Simulation summary

Within PW91, cubic Mg2Sn (remark: doubtful) is found to have a density of states within about 0.2 eV of the Fermi level of 0.073 states/eV per atom.